{"formula": "lone molybdenum adatom on suspended monolayer 1H-MoTe2 with one oxygen dopant replacing an Te atom of the upper face", "xc": "r²SCAN+rVV10", "remark": "this method missed its lab check", "depth of the deepest binding site below the free-atom energy (positive if bound) [eV]": 3.91, "penetration transition-state energy vs. free atom [eV]": -0.16, "energy at the most stable site relative to bulk Mo [eV]": 2.08, "ΔE_TS for passing through the sheet (ref. bulk Mo) [eV]": 5.83, "energy change from an adatom on the pristine sheet to the most stable site [eV]": -2.87, "energy at the top of the pass-through path measured from the adatom state on the pristine monolayer [eV]": 0.88}
{"formula": "Co atom at the [1-210]-axis symmetric tilt grain boundary on the (10-12) plane of hcp Ru", "case": "1 solute atom per 0.69 nm²", "xc": "PBEsol", "remark": "only its sign in r2SCAN was checked against measurements", "change in ideal work of separation per segregant atom, Rice-Wang thermodynamic model, segregant at its most favourable site on either fracture surface (negative if embrittling) [eV]": 0.39}
{"formula": "sublimation 1/2 Zn2(C10H24N3O)2(Me)2(s) → ZnC11H27N3O(g) (C10H24N3O has SMILES CN(C)CC([O-])(CN(C)C)CN(C)C)", "case": "molecular crystal, space group P21/c, Z = 2 in the primitive cell", "xc": "r²SCAN+rVV10//rev-vdW-DF2", "remark": "the same calculation in rev-vdW-DF2 missed its lab check on differences between like compounds", "static sublimation energy without vibrational contributions [kJ/mol]": 170.6, "enthalpy of sublimation at 298 K [kJ/mol]": 165.2}
{"formula": "one Li atom on suspended single-layer 1T-HfSe2 with a closest-spaced pair of V_Se, one per face", "xc": "r²SCAN+rVV10", "remark": "not checked against measurements; the empty opening is metastable", "out-of-plane migration barrier through the layer from the landing site [eV]": 1.31}
{"formula": "a-InZnO (In:Zn = 1:5)", "case": "Zn atom (bonded to 4 O; 3.23 Å from the defect) at an O vacancy holding one H (charge -1; as H on metal; the missing O was bonded to 4 Zn; nearest metals Zn at 1.8 Å, Zn at 1.9 Å, Zn at 2.4 Å, Zn at 2.6 Å and Zn at 3.2 Å)", "xc": "r²SCAN", "remark": "not checked against measurements; a learned potential made the glass; it may ionize in a larger cell; metals trap two of the electrons, and in HSE06 such forms are almost never as stable as charge +1; without the cell's charged background, about 0.2 eV higher per unit of positive charge; with the core hole its sign may differ", "Zn 1s binding energy shift without final-state effects, relative to the Zn average in the defect-free film [eV]": 0.22, "initial-state contribution to the Zn 1s binding energy shift, referenced to the same atom with no defect present [eV]": 0.26}
{"formula": "vacuum-separated HfO2 (100) slab containing 6 cation layers and constructed from the monoclinic structure (space group P21/c)", "case": "per face and per 27 Å² cell: 1 O exchanged, each for 2 Cl", "xc": "r²SCAN+rVV10", "remark": "not checked against measurements", "mean Bader charge of the cations in cation layer 1, counted inward from the surface and averaged over the two faces [e]": 2.55, "mean Bader charge of the cations in cation layer 2, counted inward from the surface and averaged over the two faces [e]": 2.65, "mean Bader charge of the cations in cation layer 3, counted inward from the surface and averaged over the two faces [e]": 2.65}
{"formula": "a-InZnO (In:Zn = 1:3)", "case": "O atom (bonded to 2 In and 1 Zn at 1.95 to 2.13 Å), pristine structure from quench run 3", "xc": "r²SCAN", "remark": "such values missed their lab check; a learned potential made the glass", "NQCC C_Q for ¹⁷O [MHz]": -3.36, "EFG tensor asymmetry": 0.78}
{"formula": "H interstitial in an amorphous Ga-Zn mixed oxide (Ga:Zn = 1:1 by moles of metal)", "case": "defect charge -1, H bridging two Zn at 1.58 and 1.68 Å, H to nearest O 2.50 Å", "xc": "r²SCAN", "remark": "a learned potential made the glass; this method's wavenumbers just missed their lab check", "frequency of the highest harmonic H mode [cm⁻¹]": 1796, "net atomic charge of H from Bader analysis [e]": -0.39}
{"formula": "a-TiO2 with chemisorbed Ru(CO)3(tmm·H) (OH: 4.1 nm⁻², bound through O, formed from Ru(tmm)(CO)3 + O-H*)", "case": "reaction Ru(CO)3(tmm·H)* + H2 → RuH(CO)3(tmm·H)* + H* (with that H on an atom that held the fragment, and then RuC7H8O3 leaves to the gas), 10 Pa gas pressure, 1.46 nm² cell", "xc": "transition-state theory on optB88-vdW//r²SCAN+rVV10", "remark": "not checked against measurements; a lower path may exist; one patch of a glass that a learned potential made", "Arrhenius activation energy E_a with the adsorbed state as initial state, T = 250 °C [eV]": 1.17, "decadic logarithm of the rate coefficient in s⁻¹ for reaction out of the adsorbed state at 250 °C": 0.8, "log10 of the backward rate constant (s⁻¹) at 250 °C": 1.0, "log10 of the reactive sticking coefficient at 250 °C": -13.0}
{"formula": "Ge DB with Ge_2O backbonding near the Al2O3/Ge(001) interface", "case": "0.2 Å deep in Ge, interface 2, bottom Ge(001)/Al2O3 interface", "xc": "r²SCAN", "remark": "one site in one model; shallow levels aren't counted", "stable charge state throughout the Ge band gap [e]": -1}
{"formula": "gaseous Mo(O2CH)2", "case": "name: bis(formato)molybdenum", "xc": "binary-encounter-Bethe (BEB) theory on Hartree-Fock orbitals with an ωB97M-V threshold", "remark": "not checked against measurements; Hartree-Fock's electronic state may differ from DFT's", "σ_ion (total, electron impact, 70 eV) [Å²]": 12.7, "σ_ion (total, electron impact, 100 eV) [Å²]": 13.0, "σ_ion (total, electron impact, 200 eV) [Å²]": 11.2, "σ_ion (total, electron impact, 500 eV) [Å²]": 7.04, "σ_ion (total, electron impact, 1000 eV) [Å²]": 4.38}
{"formula": "Al3O3N in the amorphous state", "case": "one H2O molecule, guest in the most stable position of one cell, its centre 2 Å from the nearest atom of the empty glass, nearest guest–host pair H–O at 1.42 Å", "xc": "rev-vdW-DF2 on r²SCAN+rVV10 geometries", "remark": "not checked against measurements; a learned potential made the glass; bonds of the glass change; for the intact gas, which may also react with the glass", "E(host + dissolved gas) − E(host) − E(free gas) [eV]": -0.27}
{"formula": "layered hexagonal (held flat) GaN with Zn on 12.5% of the cation sites and Mo on 4.17% of the cation sites", "case": "stress-free, one quasi-random Ga40Zn6Mo2N48 cell", "xc": "r²SCAN+rVV10", "mean Ga charge state from Bader partitioning, positive for electron loss [e]": 1.69, "mean Zn charge state from Bader partitioning, positive for electron loss [e]": 1.14, "mean Mo charge state from Bader partitioning, positive for electron loss [e]": 2.26, "mean N charge state from Bader partitioning, positive for electron loss [e]": -1.65}
{"formula": "amorphous InGaZnO4 (cooled at 3 K/ps)", "case": "O atom (bonded to 2 In and 1 Zn; to 2 In, 1 Ga and 1 Zn without the defect; 3.68 Å from the defect) at interstitial H (charge -1; as H on metal; nearest metals Zn at 1.7 Å, Ga at 1.8 Å, Ga at 3.0 Å, Zn at 3.3 Å and Ga at 3.3 Å)", "xc": "HSE06 on r²SCAN geometries", "remark": "such values missed their lab check; a learned potential made the glass; usually not the lowest form at this charge; includes a lasting rearrangement of the glass", "NQCC C_Q for ¹⁷O [MHz]": 4.33}
{"formula": "Ge2LiSr", "sg": "Pnma", "case": "r2SCAN-optimized geometry with lattice parameters b < a < c", "xc": "PBEsol + Boltzmann transport with a constant mean free path", "remark": "not checked against measurements", "orbital contribution to the transverse MR ratio (3-axis avg., B·λ = 100 T·nm) [%]": 0.79, "orbital contribution to the transverse MR ratio (3-axis avg., B·λ = 1000 T·nm) [%]": 37, "ordinary (orbital) longitudinal magnetoresistance averaged over three axes at a field–mean-free-path product of 100 T nm [%]": 0.42, "ordinary (orbital) longitudinal magnetoresistance averaged over three axes at a field–mean-free-path product of 1000 T nm [%]": 13}
{"formula": "amorphous Al2O3 surface bearing 7.2 OH groups per nm²", "case": "reaction O-H* + Ta(NMe2)5 → O-Ta(NMe2)4* + HNMe2 (Ta(NMe2)5 = pentakis(dimethylamido)tantalum), 10 Pa gas pressure, 1.11 nm² cell", "xc": "transition-state theory on HSE06-D3(BJ)//r²SCAN+rVV10", "remark": "not checked against measurements; one patch of a glass that a learned potential made; other bonds change too; the slab has a lower form", "k_B T² d ln k_des/dT for the gaseous product at 250 °C [eV]": 0.71, "log10 k_des (k_des in s⁻¹) for the gaseous product at 250 °C": 11.5}